Within DFT-r2SCAN, Zr replacing Al at the Σ5 (310) symmetric tilt boundary about [001] in the θ phase CuAl<sub>2</sub> (solute on the Al site 1.6 Å away from the interface plane, boundary area of 0.91 nm² per solute atom) (remark: not checked against measurements) is found to have a bulk-to-segregation-site energy difference for the solute, substitutional in bulk CuAl<sub>2</sub> as reference (negative = exothermic segregation) of 0.12 eV.